Calculated properties

| Formula | System | Method | Remark | Result |
|---|---|---|---|---|
| baddeleyite (ZrO$_{2}$) | Rh at the Zr position (RhZr), net spin 3 μB at charge +2 and 2 μB at charge +1 | DD-r²SCAN | the same atoms are lower as another defect; the host also self-traps holes; such values missed their lab check | vertical excitation energy from the VBM to the defect level, initial charge state +2 2.04 eV |
| C54 TiSi$_{2}$(001)/TiSi$_{2}$(001) interface with 11.9 Cl atoms/nm² | listed from the bottom up, close-packed rows parallel, with a the shortest axis and c the longest | DFT-r2SCAN | this method missed its lab check; an idealized interface; a lower structure may exist | W$_{sep}$ at the weakest cut 0.26 J m⁻² |
| slab model of the orthorhombic Pca21 HfO$_{2}$ (111) surface (free-standing, 5 cation layers) | polar axis c, with 3 HCl taken up on each face per 45 Å² cell | r²SCAN+rVV10 | not checked against measurements; sensitive to the arrangement of H | electron potential energy in vacuum outside the positive polar surface minus that outside the negative one -1.69 eV; IP − IP_bare (each from the bulk valence band edge and averaged over both faces) 0.96 eV |
| Si(111) with every top Si atom bearing a single F | etch step (*Si)3Si• + Br2(g) → (*Si)3SiBr + Br(g) (the dangling bond taking Br from Br2), 1.15 nm² cell | HSE06-D3(BJ)//r²SCAN+rVV10 with a ωB97M-V cluster correction | r2SCAN+rVV10 missed its lab check on barriers; no saddle was found; semilocal DFT tends to lower or remove radicals' barriers; the barrier from the intact adsorbed state is unknown | overall energy barrier, desorption included (largest energy rise from any state to any later state) 0.07 eV |
| Σ7(321)[-111] symmetric tilt GB of CsCl-type RuAl with Ru replacing Al | 1.0 solute atoms per nm² | r²SCAN + Landauer transport | this method missed its lab check on pure metals' clean boundaries; may not be converged | impurity-induced excess boundary resistance (resistance × area) 0.010 fΩ m²; ASR (area-specific resistance) 1.12 fΩ m²; electron reflection coefficient R (mean) 60.6 %; Landauer G/A 0.5388 ×10¹⁵ S/m² |
| low-density amorphous InGaZnO$_{4}$ (5.53 g/cm³) | O atom (bonded to 3 In and 1 Zn at 1.99 to 2.43 Å), defect-free, quenched sample 6 | HSE06 on r²SCAN geometries | such values missed their lab check; a learned potential made the glass | C_Q(¹⁷O) 2.16 MHz |
| gaseous Mg(allyl)⁻ | anion of: (allyl)magnesium | ωB97M-V//ωB97X-D3(BJ) | - | spin multiplicity of the ground state 1 |
| aqueous oxidation of the Si-Si bond of Si(SiH3)(OH)2-SiH3 (a cluster model of silicon) by H2O2 with F⁻ | 3 further explicit waters, etchant at 1 mol/L, its parts already together, multistep oxidation | r²SCAN-D4/SMD//B3LYP-D4 | this method missed its lab check; the change with temperature is unreliable | log10 of the reaction rate per bond in 1/s from the Eyring equation at 80 °C with the preassociated etchant complex at 1 M 4.8 |
| Ru(0001), with a full layer of H in fcc hollows versus amorphous HfO2 with 6.7 OH per nm² | initial uptake of MoO2Cl2 after the inhibitor (dimethylamino)trimethylsilane (100 Pa; a layer with a one-molecule gap in each cell wherever it stays), precursor at 10 Pa | transition-state theory on optB88-vdW//r²SCAN+rVV10 (no better than guessing on published processes) | r2SCAN+rVV10 missed its lab check on sticking probabilities; first steps on ideal surfaces, not a film's selectivity; one patch of a glass that a learned potential made; the limits are for a further step that takes 1 s or no time; this approach missed its lab check on selectivity | lower limit of log10 of the uptake rate on H-covered Ru over that on HfO2 (250 °C) -16.8; upper limit of log10 of the uptake rate on H-covered Ru over that on HfO2 (250 °C) -10.6 |
| clean NiSi(010) (Pnma setting, b the shortest axis) | C atom (in C8H13Pt; bonded to 3 H and Pt; C-Pt 2.06 Å) of reacted Pt(MeCp)Me3 (split into C8H13Pt (on Si) and CH3 (on Si)), coverage 0.89 per nm² | r²SCAN+rVV10 | the thin slab distorts; the surface is metastable, as it has a lower form; other products may be lower | shortest C-H bond distance 1.09 Å; longest C–H bond length 1.11 Å; vertical distance above the highest heavy atom of the adsorbate-free surface 2.5 Å |
| 4-atom W cluster on the Ru(0001) surface | unreacted with the surface | r²SCAN+rVV10 | this method missed its lab check | energy of the heaped or upright form less the flat-lying form 0.60 eV |
| the aqueous cleavage of the Si-H bond of Si(OSiH3)(SiH3)2-H (a cluster model of silicon's native oxide) by OH⁻ | 3 further explicit waters, etchant at 1 mol/L, associative path | ωB97M-V/SMD//B3LYP-D4 | this method missed its lab check; the change with temperature is unreliable; rough, as its top isn't a saddle | ΔG‡ at 80 °C (maximum rise in G from the reactants or any prior minimum) 47.4 kJ mol⁻¹; log₁₀(k$_{TST}$/s⁻¹) per bond (80 °C, [etchant] = 1 M) 5.9 |
| Al$_{0.75}$Sc$_{0.25}$N, layered hexagonal, buckling suppressed by constraint, La dopant on 16.7% of cation sites | clamped to the wurtzite phase's (0001) plane at +3% biaxial strain, one quasi-random Al28Sc12La8N48 cell | r²SCAN+rVV10 | not checked against measurements | a lattice parameter 3.465 Å; c-axis lattice parameter 4.685 Å |
| amorphous WO3 with 4.1 OH per nm² (a model of tungsten's native oxide) | MoO2Cl2 adsorbed on a full inhibitor layer of butanethiol (bound by BuSH + OH* → C4H9S* + H2O; 4.1 per nm²), 1.46 nm² cell | HSE06-D3(BJ)//r²SCAN+rVV10 | not checked against measurements; one patch of a glass that a learned potential made | molecular E$_{ads}$, negative for exothermic adsorption -0.88 eV |
| amorphous indium gallium zinc oxide with an atomic ratio of In:Ga:Zn = 1:1:4 | O atom (of a hydroxyl; neighbours Ga at 1.90 Å (which has 4 O), Zn at 2.04 Å (4 O); H at 0.981 Å; 0.98 Å from the defect) at interstitial H (charge +1; as a hydroxyl; nearest metals Ga at 2.4 Å, Zn at 2.6 Å, In at 2.6 Å, Ga at 3.1 Å and Ga at 3.5 Å) | DFT-r2SCAN | such values missed their lab check; a learned potential made the glass | C_Q(¹⁷O) -5.50 MHz; EFG tensor asymmetry 0.82 |
| HfF4(100) | ligand transfer F* + Al(CH3)3 → CH3* + AlF(CH3)2, which hands CH3 to a top Hf atom (originally bonded to 6 F), 1.52 nm² cell | RPBE//r²SCAN+rVV10 | r2SCAN+rVV10 missed its lab check on barriers; a higher saddle may lie on the way | activation energy E$_{a}$, referenced to the adsorbed state 0.21 eV; TS energy relative to separated reactants 0.05 eV; reverse barrier from the adsorbed products 0.34 eV; overall energy barrier, desorption included (largest energy rise from any state to any later state) 0.61 eV |
| beta-Si$_{3}$N$_{4}$ | Hf at the Si position (HfSi), in the growth that favours it most, with chemical potentials relative to the elements of -2.99 eV for Hf and -1.6 eV for Si | r²SCAN with HSE06 band edges | not checked against measurements | energy of formation for net charge 0 with the electron chemical potential at the VBM 1.86 eV; energy of formation for net charge -1 with the electron chemical potential at the VBM 6.65 eV; energy of formation for net charge -2 with the electron chemical potential at the VBM 11.78 eV; defect formation energy E^f for a mid-gap Fermi level 1.86 eV |
| SiMe3F adsorbed on bare Ir(111) | coverage 0.98 per nm², intact | rev-vdW-DF2 | the same calculation in r2SCAN+rVV10 missed its lab check | binding energy to the surface (negative if bound) -0.40 eV |
| 3C-SiC | N at the C position (NC), charge +1, no free-carrier scattering, 1e20 defects/cm³ | PBEsol (partly with r²SCAN force constants) + T-matrix and Boltzmann transport | the same calculation in r2SCAN missed its lab check on dopants that give free carriers; the defect's scattering is probably a little low; the change in the bonds probably reaches beyond the atoms calculated | mean inverse phonon lifetime at 2 THz from defect-induced force-constant changes alone 0.0015 ns⁻¹; mean inverse phonon lifetime at 3 THz from defect-induced force-constant changes alone 0.0097 ns⁻¹; mean inverse phonon lifetime at 4 THz from defect-induced force-constant changes alone 0.041 ns⁻¹; mean inverse phonon lifetime at 6 THz from defect-induced force-constant changes alone 0.36 ns⁻¹; mean inverse phonon lifetime at 8 THz from defect-induced force-constant changes alone 1.9 ns⁻¹; mean inverse phonon lifetime at 12 THz from defect-induced force-constant changes alone 7.3 ns⁻¹ |
| amorphous indium gallium zinc oxide with an atomic ratio of In:Ga:Zn = 1:4:1 | H atom (neighbours Ga at 1.60 Å (which has 4 O), Ga at 2.09 Å (4 O); nearest O at 2.40 and 2.50 Å) at an O vacancy holding one H (charge +1; as H on metal; the missing O was bonded to 3 Ga; nearest metals Ga at 1.8 Å, Ga at 2.0 Å, Ga at 2.2 Å, Ga at 3.1 Å and Zn at 3.1 Å) | HSE06 on r²SCAN geometries | such values missed their lab check, which had only other elements; a learned potential made the glass | NQCC C_Q for ²H 0.081 MHz; EFG tensor asymmetry 0.09 |
| gas-phase oxidative addition Ru(C2H5)Cp(CO) + CH3OH → RuH(C2H5)(CH3O)Cp(CO) | - | ωB97M-V//ωB97X-D3(BJ) | this method missed its lab check on transition metals' reaction enthalpies; a species has a lower, rearranged form | Δ$_{r}$H(298 K) 61.9 kJ mol⁻¹; ΔG$_{rxn}$ (100 °C, 1 bar) 127.1 kJ mol⁻¹; ΔG$_{rxn}$ (200 °C, 1 bar) 144.7 kJ mol⁻¹; ΔG$_{rxn}$ (300 °C, 1 bar) 162.2 kJ mol⁻¹; ΔG$_{rxn}$ (400 °C, 1 bar) 179.4 kJ mol⁻¹ |
| gaseous C2H3 | name: vinyl radical | ωB97M-V//ωB97X-D3(BJ) | not checked against measurements | VIE 9.42 eV; E(neutral) − E(anion) with both at the neutral equilibrium geometry 0.16 eV; E(neutral) − E(anion) at the anion's equilibrium geometry 1.22 eV |
| amorphous indium gallium zinc oxide with an atomic ratio of In:Ga:Zn = 3:1:2 | O atom (neighbours Zn at 1.98 Å (which has 4 O), Ga at 2.01 Å (5 O), In at 2.14 Å (5 O), In at 2.37 Å (4 O); 2.31 Å from the defect) at an O vacancy holding one H (charge -1; as H on metal; the missing O was bonded to 2 In and 2 Zn; nearest metals In at 1.3 Å, In at 1.7 Å, In at 2.8 Å, Zn at 3.8 Å and Ga at 3.8 Å) | HSE06 on r²SCAN geometries | such values missed their lab check; a learned potential made the glass; metals trap two of the electrons, and in HSE06 such forms are almost never as stable as charge +1 | C_Q(¹⁷O) -2.12 MHz; EFG tensor asymmetry 0.36 |
| 2H⁺/2e⁻ reduction of [Pd(OH)$_{5}$(H$_{2}$O)]⁻ to [Pd(OH)$_{3}$(H$_{2}$O)]⁻ and 2 H$_{2}$O in water | - | r²SCAN-D4/SMD//B3LYP-D4 with 12 explicit outer waters | the method's mean absolute error on like measurements is 0.30 V | E°_red (vs. SHE) 1.00 V |
| unpassivated clean GaSb(110) surface | reaction As (adatom) + Sb (top layer) → As (top layer) + Sb (adatom) (an adatom's exchange into the top layer), 1.58 nm² cell | HSE06-D3(BJ)//r²SCAN+rVV10 | not checked against measurements | E$_{rxn}$ -0.08 eV |
| the gas-phase dissociative ionization e⁻ + SnH2Me2 → SnHMe2 + H⁺ + 2 e⁻ | - | r²SCAN-D4//ωB97X-D3(BJ) | not checked against measurements | thermochemical reaction threshold ΔE(0 K) 16.72 eV |
| clean (100) surface of tungsten | recoil ejection of W from the surface, kick along the outward normal to the W atom, which has 9 W-W bonds to the surface and is outermost, 0.80 nm² cell at 0 K, one trajectory after a recoil of 8.911 eV | r²SCAN molecular dynamics | - | potential energy change at 17.16 fs 1.09 eV; potential energy change at 37.05 fs 2.86 eV; potential energy change at 60.09 fs 4.42 eV; potential energy change at 82.45 fs 5.46 eV; potential energy change at 114.15 fs 6.49 eV; potential energy change at 150.06 fs 7.25 eV |
| OH-terminated α-cristobalite SiO$_{2}$(101), 4.9 single SiOH/nm² | reaction O-SiH(NMe2)2* + H → O-Si(NMe2)2* + H2 (hydrogen abstraction by a radical; following O-H* + SiH(NMe2)3 → O-SiH(NMe2)2* + HNMe2; the grafted Si is bonded to one O of the surface), 1.63 nm² cell | rev-vdW-DF2//r²SCAN+rVV10 | not checked against measurements | adsorption energy before reaction (negative if bound) -0.06 eV; reaction energy after desorption of the gaseous product, relative to the separated reactants -0.68 eV; reaction energy ΔE, separated reactants → adsorbed products (before desorption) -0.73 eV; desorption energy of the gaseous product 0.05 eV |
| an isolated pair of neutral P and K atoms | lowest electronic state found, spin-unrestricted | scalar-relativistic ωB97M-V | unlike r2SCAN's | N↑ − N↓ at 0.15 Å separation 0.00; N↑ − N↓ at 0.2 Å separation 0.00; N↑ − N↓ at 0.7 Å separation 0.00 |
| O-site N dopant in amorphous InGaZnO (In/Ga/Zn = 4/1/1) | at an O site originally bonded to In at 2.11 Å, In at 2.11 Å, In at 2.11 Å | DFT-HSE06 | a learned potential made the glass; not checked against measurements, and a related check on crystals missed; a single hole may be bound too weakly; one site in one model; may include the glass's own relaxation | defect correlation energy U_eff 0.46 eV |
| H$_{3}$PO$_{4}$-assisted aqueous reaction of H2O with the ring cluster Si(OH)$_{2}$NH(SiH$_{2}$NH)$_{2}$ (a model of silicon nitride) that breaks the Si–N bond of Si(OH)$_{2}$-NH | 3 further explicit waters, etchant at 1 mol/L, associative path | ωB97M-V/C-PCM//B3LYP-D4 | this method missed its lab check; the change with temperature is unreliable; ωB97M-V's Si-N barriers are far below those from measured etch rates | log₁₀(k$_{TST}$/s⁻¹) per bond (80 °C, [etchant] = 1 M) 3.9; log₁₀(k$_{TST}$/s⁻¹) per bond (160 °C, [etchant] = 1 M) 3.8 |
| Cu2O(100) with 5.6 bridging OH per nm² (a model of copper's native oxide) | reaction O-H* + Hf(NMe2)4 → O-Hf(NMe2)3* + HNMe2 (Hf(NMe2)4 = tetrakis(dimethylamido)hafnium) at a full inhibitor layer of bis(dimethylamino)dimethylsilane (bound by SiMe2(NMe2)2 + H* → SiC4H12N* + C2H7N; 1.4 per nm²), 1.43 nm² cell | HSE06-D3(BJ)//r²SCAN+rVV10 | not checked against measurements | energy change of reaction from isolated reactants to adsorbed products -1.53 eV; overall energy change of reaction from isolated reactants to isolated products -1.12 eV |